Formula  Symmetry  System  Method  Remark  Result
Ga4Mn  #166  As atom occupying a Mn lattice site, 1 of 6 replaced  DFT-PBEsol  -  average distance from the dopant site to its 8 nearest neighbors 2.783 Å; relative change in volume per atom 1.699 %
lakargiite (calcium zirconate)  -  Ta atom occupying a Ca lattice site, x_Ta = 25%  DFT-HSE06  doubtful: the result may have an error that comes from the set-up or the analysis  average distance from the dopant site to its 8 nearest neighbors 2.349 Å
lanthanum oxyorthosilicate  #14  Ti atom occupying a La lattice site (8-fold site), 1 of 8 replaced  DFT-HSE06  doubtful: the result may have an error that comes from the set-up or the analysis  average distance from the dopant site to its 8 nearest neighbors 2.409 Å
ScPSe  #129  As atom occupying a P lattice site, x_As = 6.25%  DFT-PBEsol  doubtful: differences from other cells or methods may come from unequal k-meshes, smearings or other settings  average distance from the dopant site to its 8 nearest neighbors 2.702 Å